First-principles data

- Co2Pt3Ni2 (I4mm): SevenNet-0 (machine-learned potential) (remark: without LO-TO splitting) highest optical phonon frequency at Γ 238 cm-1
- tetragonal Ti2Nb2WRu3 (P4/mmm): r2SCAN+rVV10 (remark: doubtful: it includes the strain energy of another functional's geometry) E_rel (reference: P4mm ordering, 17% unlike pairs) 77.41 meV atom⁻¹
- tetragonal Ru2NiAl2 (I4mm), +1.2% uniaxial strain along [001]: GGA-PBEsol volume per atom 12.7 Å³ per atom
- orthorhombic ZrSiGe2 (Pmm2): HSE near-Fermi-level density of states (DOS, window half-width ≈ 0.2 eV) 0.090 states/eV per atom
- Ga2CrTeO8 (Cmmm), +1.2% biaxial strain in the (001) plane: GGA-PBEsol near-Fermi-level density of states (DOS, window half-width ≈ 0.4 eV) 0.188 states/eV per atom, spin polarization P close to the Fermi level 89.65 %, maximum site-projected spin moment 1.962 μ_B, average in-plane stress (tensile positive) 4.008 GPa
- CoRh3Sb4S4 (R3), on the lattice of CoRh3As4S4: GW (G0W0 from r2SCAN) calculated minimum vertical band gap 1.801 eV
- orthorhombic In2Au4BiSb (Amm2), -1.6% uniaxial strain along [010]: r²SCAN unit cell dimension a 16.96 Å, lattice constant b 3.902 Å, c-axis length 10.80 Å, D_calc 12.54 g/cm^3, mean nearest-neighbour (NN) spacing 2.842 Å, shortest In–X distance (X in the first shell) 2.850 Å
- Mg2ZnO3 (P-3m1): SevenNet-l3i5 (machine-learned potential) bulk elastic modulus 150 GPa
- MgBeSnPbAs4 (P1): MACE-MPA-0 (machine-learned potential) E_form -0.15 eV per atom
- tialite (Al2TiO5), +1.2% biaxial strain in the (001) plane: SevenNet-0 (machine-learned potential) strain-induced change in total energy 3.236 meV atom⁻¹, average in-plane stress (tensile positive) 4.072 GPa
- orthorhombic C5H3Br2N (Fmm2): BEEF-vdW directionally averaged hole effective mass (harmonic mean) 1.873 m0
- monoclinic VSnS2Se2 (C2/m): PBEsol+DMFT largest screened d-shell local moment in the paramagnetic phase 0.945 μ_B, largest equal-time local magnetic moment of any d shell 1.959 μ_B, quasiparticle mass renormalisation 1.784
- 1T''-VTe2, +2% biaxial strain in the (010) plane, other dimensions held: BEEF-vdW near-Fermi-level density of states (DOS, window half-width ≈ 0.2 eV) 0.670 states/eV per atom, strain-induced change in total energy 4.460 meV atom⁻¹, average in-plane stress (tensile positive) 1.355 GPa
- monoclinic FeMn2Ni (P2/m), on the lattice of FePd2Ni: GGA-PBEsol mean nearest-neighbour (NN) spacing 2.604 Å, average Mn-site bond length (12 nearest neighbors) 2.639 Å
- rhombohedral Zr3CrN4 (R-3m): GGA-PBEsol E_form -1.60 eV per atom
- tetragonal Co3Al2Si (P4/mmm), spins alternating (100) planes: mBEEF net magnetic moment μ 0.00 μB/atom